Calculated properties

β-Si3N4(0001) with 6.0 NH2 and 6.0 NH per nm², etch step (*N)2(*NH)Si(NH2) + HCl(g) + H2O(g) → (*N)2(*NH)SiCl + H2O(g) + NH3(g) (HCl replacing NH2, with H2O as the proton's relay), 1.50 nm² cell; HSE06-D3(BJ)//r²SCAN+rVV10 (remark: r2SCAN+rVV10 missed its lab check on barriers; a higher saddle may lie on the way; the saddle covers only a later part of the step); energy barrier from the adsorbed state: 2.18 eV; relative energy of the transition state, with the separated reactants as zero: 0.40 eV
amorphous SiO₂ (4.1 OH/nm²), etch step (*O)2SiF2 + HF(g) + NH3(g) → (*O)SiF3 + *OH + NH3(g) (HF breaking the Si-O back bond, with NH3 as the proton's relay; once the site has reacted with 1 HF), initial bond lengths at one Si site: Si–F 1.57 and 1.57 Å, Si–O 1.61 and 1.61 Å, cell area 1.45 nm²; ωB97M-V//r²SCAN+rVV10 (remark: r2SCAN+rVV10 missed its lab check on barriers; one patch of a glass that a learned potential made; one site of one small amorphous model; the surface is metastable, as it has a lower form); energy barrier from the adsorbed state: 0.56 eV; relative energy of the transition state, with the separated reactants as zero: -0.88 eV; energy barrier of the back reaction from an intermediate: 0.32 eV
otherwise H-covered Si(001)-2×1, reaction GeH3SiH3(g) → GeH3* + SiH3* (dissociative adsorption) at the two atoms of one dimer (bare Si and bare Si), 2.36 nm² cell; r²SCAN+rVV10 (remark: this method missed its lab check on barriers; a lower path may exist); reaction barrier with respect to the adsorbed initial state: 0.87 eV; energy of the activated complex with the isolated reactants taken as zero: 0.33 eV; reverse activation energy: 3.04 eV; overall barrier E_b (biggest climb from any state to a downstream state in the energy diagram): 0.87 eV